crystal; space group; functional; R(450 nm) [%]; R(550 nm) [%]; R(633 nm) [%]; R(650 nm) [%]
PdSrBa2; Immm, No. 71; r²SCAN+rVV10; 47; 51; 53; 54
full-Heusler Rh2LiSi; -; DFT-r2SCAN; 48; 49; 51; 51
AlTaMn2; P4/mmm, No. 123; DFT-r2SCAN; 49; 48; 49; 50
In2Pt4Y3; C2/m, No. 12; DFT-r2SCAN; 43; 46; 56; 58
NbCo4Ga; F-43m; DFT-r2SCAN; 55; 57; 60; 61
Pd3BaSb; Imma, No. 74; DFT-r2SCAN; 51; 48; 52; 51
Zr5SnSb2; I4/mcm; DFT-r2SCAN; 40; 44; 49; 50
GaZnMgSc; F-43m, No. 216; DFT-r2SCAN; 57; 52; 48; 49